According to DFT-HSE06, the Ga<sub>Si</sub> defect (site 1 of 2) in BeMgSi<sub>2</sub>P<sub>4</sub> [I-4, #82] (1 in 10) has a theoretical energy gap between occupied and unoccupied states of 0.000 eV.
At the DFT-HSE06 level, Cr substituting for Zn in wurtzite ZnS [P63mc] (12.5% Cr) shows a theoretical energy gap between occupied and unoccupied states of 1.613 eV, a net μ<sub>spin</sub> per cell of 4 Bohr magnetons and a maximum site-projected spin moment of 3.469 Bohr magnetons.
According to HISS, Mo substituting for Si in SiC2N4 [Pn-3m] (1 in 8) has a theoretical energy gap between occupied and unoccupied states of 3.058 eV, a net μ<sub>spin</sub> per cell of 2 Bohr magnetons and a maximum site-projected spin moment of 1.037 Bohr magnetons.
At the DFT-PBEsol level, Y8CoIn3 [P63mc] shows a theoretical energy gap between occupied and unoccupied states of 0.176 eV.